DFT results

| crystal | system | functional | remark | result |
|---|---|---|---|---|
| product complex of the gas-phase protolysis Rh(acac)(cod) + HCl → Rh(cod)Cl + Hacac | singlet; Hacac: acetylacetone (enol), acac: acetylacetonate, cod: 1,5-cyclooctadiene | ωB97X-D3(BJ) | - | entropy at 298 K and 1 bar relative to the separated reactants -132.7 J/(mol K); total Hirshfeld charge on the first reactant's atoms 0.25 e |
| Ru(CO)4···H2O precursor complex on the gas-phase oxidative-addition pathway to RuH(OH)(CO)4 | total electron spin 0 | ωB97X-D3(BJ) | - | entropy at 298 K and 1 bar relative to the separated reactants -126.7 J/(mol K); total Hirshfeld charge on the first reactant's atoms -0.15 e |
| intermediate complex in the ligand exchange Rh(CH2CHCH2)(CO)2 + BH3 → RhH(CO)2 + BH2CH2CHCH2 in the gas phase | singlet state, after bond formation but before bond cleavage | ωB97X-D3(BJ) | - | entropy at 298 K and 1 bar relative to the separated reactants -153.4 J/(mol K); Rh-B distance (additional bond between the two reactants) 2.30 Å; Rh-B Mayer bond order (additional bond between the two reactants) 0.29; Rh-H distance (additional bond between the two reactants) 2.06 Å; Rh-H Mayer bond order (additional bond between the two reactants) 0.15; total Hirshfeld charge on the first reactant's atoms 0.28 e |
| the product complex of the gas-phase ligand exchange Al(CH3)2Cl + Al(C2H5)3 → Al(C2H5)(CH3)Cl + Al(C2H5)2(CH3) | singlet | ωB97X-D3(BJ) | - | entropy at 298 K and 1 bar relative to the separated reactants -204.0 J/(mol K); Al-Al distance (additional bond between the two reactants) 2.78 Å; Al-Al Mayer bond order (additional bond between the two reactants) 0.12; Cl-Al distance (additional bond between the two reactants) 2.29 Å; Cl-Al Mayer bond order (additional bond between the two reactants) 0.61; total Hirshfeld charge on the first reactant's atoms 0.12 e |
| intermediate of the gas-phase reaction SiCl(CH3)3 + Si(NH2)4 → Si(CH3)3(NH2) + SiCl(NH2)3 | singlet, whose only reacting bonds are the old Si-N and the new Si-N; second reactant: a molecular model of an amino group; surface modeled: silicon nitride | ωB97X-D3(BJ) | - | entropy at 298 K and 1 bar relative to the separated reactants -159.7 J/(mol K); Cl-H distance (additional bond between the two reactants) 1.83 Å; Cl-H Mayer bond order (additional bond between the two reactants) 0.39; total Hirshfeld charge on the first reactant's atoms -0.26 e |
| reactant complex of the gas-phase abstraction Ru(EtCp)2 + H → Ru(cyclo[C(CH2CH2)CHCHCHCH])(EtCp) + H2 | 2S+1 = 2 | ωB97X-D3(BJ) | - | entropy at 298 K and 1 bar relative to the separated reactants -60.6 J/(mol K); total Hirshfeld charge on the first reactant's atoms -0.02 e; net spin population on the first reactant's atoms 0.03 |
| product complex of the gas-phase reaction WF6 + Si(OH)(NH2)3 → W(OSi(NH2)3)F5 + HF | singlet; second reactant: a molecular model of a silanol on nitride; surface modeled: silicon nitride | ωB97X-D3(BJ) | - | entropy at 298 K and 1 bar relative to the separated reactants -152.1 J/(mol K); total Hirshfeld charge on the first reactant's atoms -0.23 e |
| IrH(CO)4···SiH2 reactant complex on the gas-phase insertion pathway to Ir(SiH3)(CO)4 | total electron spin 0 | ωB97X-D3(BJ) | - | entropy at 298 K and 1 bar relative to the separated reactants -147.4 J/(mol K); total Hirshfeld charge on the first reactant's atoms 0.39 e |
| complex of RuClF4 with SiH2ClF formed when RuF5 and SiH2Cl2 exchange ligands in the gas phase | spin-3/2 state | ωB97X-D3(BJ) | - | entropy at 298 K and 1 bar relative to the separated reactants -156.1 J/(mol K); total Hirshfeld charge on the first reactant's atoms -0.15 e; net spin population on the first reactant's atoms 2.76 |
| gas-phase InF3 + SiH3 abstraction product complex before separation into InF2 and SiH3F | 2S+1 = 2 | ωB97X-D3(BJ) | - | entropy at 298 K and 1 bar relative to the separated reactants -128.3 J/(mol K); total Hirshfeld charge on the first reactant's atoms -0.24 e; net spin population on the first reactant's atoms 0.99 |
| the product complex of the gas-phase ligand exchange TiCpCl3 + BH3 → TiHCpCl2 + BH2Cl | singlet | ωB97X-D3(BJ) | - | entropy at 298 K and 1 bar relative to the separated reactants -173.7 J/(mol K); Ti-B distance (additional bond between the two reactants) 2.33 Å; Ti-B Mayer bond order (additional bond between the two reactants) 0.47; Ti-H distance (additional bond between the two reactants) 1.85 Å; Ti-H Mayer bond order (additional bond between the two reactants) 0.36; total Hirshfeld charge on the first reactant's atoms 0.13 e |
| complex of AlH2(CH3) with SiHCl2CH3 formed when AlH(CH3)2 and SiH2Cl2 exchange ligands in the gas phase | total electron spin 0 | ωB97X-D3(BJ) | - | entropy at 298 K and 1 bar relative to the separated reactants -161.1 J/(mol K); Al-Cl distance (additional bond between the two reactants) 2.53 Å; Al-Cl Mayer bond order (additional bond between the two reactants) 0.33; total Hirshfeld charge on the first reactant's atoms -0.04 e |
| product complex of the gas-phase silylation Ru(acac)2(CO)2 + SiH4 → Ru(SiH3)(acac)(CO)2 + Hacac | singlet; Hacac: acetylacetone (enol), acac: acetylacetonate | ωB97X-D3(BJ) | - | entropy at 298 K and 1 bar relative to the separated reactants -128.5 J/(mol K); total Hirshfeld charge on the first reactant's atoms 0.02 e |
| pre-addition complex of MoOCl3 with CH3OH en route to Mo(CH3O)(OH)Cl3 in the gas phase | 2S+1 = 2 | ωB97X-D3(BJ) | - | entropy at 298 K and 1 bar relative to the separated reactants -170.0 J/(mol K); total Hirshfeld charge on the first reactant's atoms -0.23 e; net spin population on the first reactant's atoms 0.98 |
| pre-reactive complex for gas-phase ligand exchange between SiHCl3 and AlI3 to form SiCl3I and AlHI2 | total electron spin 0 | ωB97X-D3(BJ) | - | entropy at 298 K and 1 bar relative to the separated reactants -155.0 J/(mol K); Cl-Al distance (additional bond between the two reactants) 2.48 Å; Cl-Al Mayer bond order (additional bond between the two reactants) 0.42; total Hirshfeld charge on the first reactant's atoms 0.20 e |
| pre-reactive complex for gas-phase ligand exchange between AlCl3 and Al(C2H5)3 to form Al(C2H5)Cl2 and Al(C2H5)2Cl | total electron spin 0 | ωB97X-D3(BJ) | - | entropy at 298 K and 1 bar relative to the separated reactants -176.9 J/(mol K); Al-C distance (additional bond between the two reactants) 2.30 Å; Al-C Mayer bond order (additional bond between the two reactants) 0.34; Al-H distance (additional bond between the two reactants) 2.01 Å; Al-H Mayer bond order (additional bond between the two reactants) 0.16; total Hirshfeld charge on the first reactant's atoms -0.01 e |
| the reactant complex of the gas-phase ligand exchange RhCl(CO)2 + Al(C2H5)3 → Rh(C2H5)(CO)2 + Al(C2H5)2Cl | singlet | ωB97X-D3(BJ) | - | entropy at 298 K and 1 bar relative to the separated reactants -201.2 J/(mol K); Rh-Al distance (additional bond between the two reactants) 2.39 Å; Rh-Al Mayer bond order (additional bond between the two reactants) 0.57; total Hirshfeld charge on the first reactant's atoms 0.00 e |
| intermediate complex in the ligand exchange CuCl + AlH3 → CuH + AlH2Cl in the gas phase | spin singlet, new bonds made and old ones not yet broken, off-path | ωB97X-D3(BJ) | - | entropy at 298 K and 1 bar relative to the separated reactants -129.0 J/(mol K); Cu-Al distance (additional bond between the two reactants) 2.45 Å; Cu-Al Mayer bond order (additional bond between the two reactants) 0.33; total Hirshfeld charge on the first reactant's atoms 0.19 e |
| entrance-channel complex of the gas-phase RuOF4 + N2H4 → RuO(NH2NH)F3 + HF protolysis | total electron spin 0 | ωB97X-D3(BJ) | spin-contaminated | entropy at 298 K and 1 bar relative to the separated reactants -149.7 J/(mol K); total Hirshfeld charge on the first reactant's atoms -0.22 e |
| the reactant complex of the gas-phase reaction HfCpCl3 + Si(OCH3)(OSiH3)3 → Hf(CH3O)CpCl2 + SiCl(OSiH3)3 | singlet; second reactant: a molecular model of a methoxy group; surface modeled: silica | ωB97X-D3(BJ) | - | entropy at 298 K and 1 bar relative to the separated reactants -267.0 J/(mol K); Hf-O distance (additional bond between the two reactants) 2.36 Å; Hf-O Mayer bond order (additional bond between the two reactants) 0.24; total Hirshfeld charge on the first reactant's atoms -0.15 e |
| entrance-channel complex of the gas-phase AlF3 + CH3OH → Al(CH3O)F2 + HF protolysis | total electron spin 0 | ωB97X-D3(BJ) | - | entropy at 298 K and 1 bar relative to the separated reactants -139.9 J/(mol K); total Hirshfeld charge on the first reactant's atoms -0.36 e |
| intermediate of the gas-phase ligand exchange Al(CH3CH(CH3)O)(CH3)2 + Zn(C2H5)2 → Al(C2H5)(CH3)2 + Zn(CH3CH(CH3)O)(C2H5) | singlet state, after bond formation but before bond cleavage | ωB97X-D3(BJ) | - | entropy at 298 K and 1 bar relative to the separated reactants -209.4 J/(mol K); total Hirshfeld charge on the first reactant's atoms -0.16 e |
| reactant complex of the gas-phase ligand exchange Ti(N(CH3)2)4 + AlCl3 → Ti(N(CH3)2)3Cl + Al(N(CH3)2)Cl2 | total electron spin 0 | ωB97X-D3(BJ) | - | entropy at 298 K and 1 bar relative to the separated reactants -210.6 J/(mol K); total Hirshfeld charge on the first reactant's atoms 0.34 e |
| pre-reactive complex for gas-phase ligand exchange between MoO2F2 and Al(CH3)2Cl to form MoO2ClF and Al(CH3)2F | total electron spin 0 | ωB97X-D3(BJ) | - | entropy at 298 K and 1 bar relative to the separated reactants -178.3 J/(mol K); O-Al distance (additional bond between the two reactants) 1.88 Å; O-Al Mayer bond order (additional bond between the two reactants) 0.57; total Hirshfeld charge on the first reactant's atoms 0.00 e |